First-principles data

According to HSEsol, a P_N center (6-fold site) in LaTaN2O (Fmm2) (1/16 substitution) has a calculated widest gap near the Fermi level of 1.596 eV and a calculated gap between filled and empty levels of 1.596 eV. Measurements on undoped LaTaN2O (phase not stated) find an optical gap of 2.0 eV (powder, diffuse reflectance onset).